Computed values

r²SCAN+SOC predicts that GdSF (gadolinium fluorosulfide) (space group No. 129) has an orbital magnetic moment of gadolinium with spins along [0 0.69 1] of 0.015 Bohr magnetons and an orbital moment of Gd for a-axis magnetisation of 0.016 Bohr magnetons.
HSE06 gives Fr$_{2}$LiYbBr$_{6}$ (space group No. 225) a computed VBM–CBM gap of 2.44 eV.
r²SCAN+SOC predicts that Mn$_{2}$Fe (space group No. 63) has a magneto-crystalline anisotropy energy density K$_{MCA}$ of 1.06 MJ/m³, a MCA energy of 0.089 meV per magnetic atom, a μ₀H_a of 3.8 T, a κ (magnetic hardness) of 1.64 and a BH_max limit of 99 kJ/m³.
r²SCAN+rVV10 predicts that Ca$_{5}$Bi$_{2}$As (space group No. 62) has an occupation n_6s per Bi atom of 1.8, a VBM-referenced center of mass of the occupied Bi 6s partial DOS of -10.56 eV, an occupation n_6p per Bi atom of 4.9, a VBM-referenced center of mass of the occupied Bi 6p partial DOS of -2.00 eV, an occupation n_4s per As atom of 1.8 and a VBM-referenced center of mass of the occupied As 4s partial DOS of -10.46 eV.
r2SCAN gives Ni5Pt2Cu (space group I4/mmm) a V$_{zz}$(Pt) of 8.00 ×10²¹ V/m² and a (V$_{xx}$ − V$_{yy}$)/V$_{zz}$ at the Pt site of 0.00.
r²SCAN shifted to the HSE06 gap predicts that Ca$_{3}$ZnPu$_{2}$N$_{6}$ (space group No. 12) has a 589 nm refractive index for polarization 43° off the c-axis of 2.34, an index of refraction along b at a wavelength of 589 nm of 2.62 and a principal refractive index at 589 nm (32° from a) of 2.94.
r²SCAN with HSE06 band edges predicts that an Al$_{\mathrm{Ti}}$ center in PbTi$_{3}$O$_{7}$ (space group No. 11) (Wyckoff site 2e at 0.69, 0.25, 0.57, growth conditions giving the lowest defect formation energy) (remark: further charges may be stable) has a defect formation enthalpy with the Fermi energy at midgap of 0.12 eV.
r²SCAN with HSE06 band edges predicts that the interface between Zr$_{3}$Si$_{2}$ and CdZnTe$_{2}$(001) (remark: this method failed its lab check) has an n-type barrier height of 0.84 eV and a p-type barrier height of 0.64 eV.
r²SCAN with HSE06 band edges gives a Ga$_{\mathrm{i}}$ center in Sr$_{5}$Ga$_{6}$O$_{14}$ (space group No. 14) (at the defect's most favorable μ limit) (remark: further charges may be stable) a defect formation energy at the valence band maximum (q = +1) of -0.14 eV.
r²SCAN+rVV10 gives La$_{6}$OsCl$_{11}$ (space group No. 12) a spacing between the uppermost valence band and the next one of like spin of 0.03 eV.
r²SCAN+SOC predicts that ZrCrSi (space group Pnma) has an orbital magnetic moment of zirconium with spins along c of -0.007 Bohr magnetons, an orbital magnetic moment of chromium with spins along c of -0.017 Bohr magnetons and an orbital moment of Cr for a-axis magnetisation of -0.017 Bohr magnetons.
r2SCAN predicts that CaCu5-type LaCo$_{5}$ has a D(E$_{F}$) of 0.77 per eV per atom.